When the Ta_Ti defect in C1 Ti2 in No. 141 (1/16 substitution) is calculated with DFT-HSE06, the density of states within about 0.4 eV of the Fermi level is 0.286 states/eV per atom.

When the Si_C defect (site 3 of 3) in C5 Y4 in No. 55 (1/20 substitution) is calculated with DFT-HSE06, the density of states within about 0.4 eV of the Fermi level is 0.237 states/eV per atom.

We ran WC on Al4 Mg1 Pd3 Y2 in No. 115 and found that its density of states within about 0.4 eV of the Fermi level is 0.598 states/eV per atom.

We ran r2SCAN-L on Co3 Si1 in No. 225 and found that its density of states within about 0.4 eV of the Fermi level is 0.755 states/eV per atom, its spin polarisation near the Fermi level is -44.17 % and its largest spin moment on one atom is 1.466 μB.